PBE run on TiSn3S7Te (R3m) finished: lattice constant a = 7.683 Å, lattice constant c = 17.48 Å, density = 4.214 g/cm³, mean distance to the nearest neighbour = 2.553 Å
LDA run on La2AuCoSb4 (P-4m2), (001) in-plane biaxial strain of +0.75% finished: lattice constant a = 4.373 Å, lattice constant c = 10.10 Å, density = 8.781 g/cm³, mean distance to the nearest neighbour = 2.924 Å, shortest distance from Sb to its first shell of neighbours = 2.684 Å, longest distance from Sb to its first shell of neighbours = 3.347 Å